First-principles data

Task: estimate the B1WC result for ScAl2GaN4 (Cmmm).
Answer: theoretical smallest direct gap 3.491 eV

Task: estimate the LC-ωPBE result for Zn8SSe2Te5 (Pmm2) (remark: doubtful: differences from other cells or methods may come from unequal k-meshes, smearings or other settings).
Answer: theoretical smallest direct gap 6.146 eV

Task: estimate the HSEsol result for AgZn2GaS2Se2 (Cm).
Answer: theoretical smallest direct gap 1.321 eV

Task: estimate the DSH result for KBiSn2O6 (R3).
Answer: theoretical smallest direct gap 4.764 eV and median energy of the optical transitions 9.717 eV

Q: What does r²SCAN+D3(BJ) give for CsZnP (P-6m2) (-0.8% [1-100] uniaxial strain)?
A: The theoretical smallest direct gap is 1.202 eV.

Q: What does r²SCAN+D3(BJ) give for Sb3AsS6 (P2_1/m)?
A: The theoretical smallest direct gap is 0.565 eV.

Task: estimate the r²SCAN result for Ag3NbSe2Te2 (Fmm2) (on the lattice of K3NbSe2Te2).
Answer: theoretical smallest direct gap 1.480 eV

Task: estimate the evGW0@PBEsol result for ZrGeSi2O8 (Pm).
Answer: theoretical smallest direct gap 3.868 eV

Q: What does HSE give for NaAg2AlF6 (Fm-3m)?
A: The theoretical smallest direct gap is 4.790 eV.

Q: What does DFT-LDA give for Pb3ZnSe3Te (Pm)?
A: The theoretical smallest direct gap is 1.091 eV.

Task: estimate the HSE result for RbLiH2Br2Cl2 (C2) (+2.4% [010] uniaxial strain).
Answer: theoretical smallest direct gap 5.654 eV and hole mass (harmonic mean over directions) 1.774 m_e

Experimentally, unstrained HfO2 (phase not stated) has a smallest direct gap of 5.9 eV.
Task: estimate the GGA-PBEsol result for t-hafnium oxide (+1.6% axial strain along [110] at fixed cross-section).
Answer: theoretical smallest direct gap 4.558 eV

Task: estimate the LAK result for C16H10ZnN4O2 (P-1) (at a pressure of 2 GPa).
Answer: theoretical smallest direct gap 2.580 eV

Task: estimate the GGA-PBEsol result for PbCd4Se5 (Imm2).
Answer: theoretical smallest direct gap 1.417 eV

Task: estimate the evGW0@r²SCAN result for LaMoN3 (Ama2) (on the lattice of YMoN3).
Answer: theoretical smallest direct gap 2.442 eV and median energy of the optical transitions 6.362 eV

Q: What does SCAN give for Al4B3P7 (Imm2)?
A: The theoretical smallest direct gap is 1.222 eV.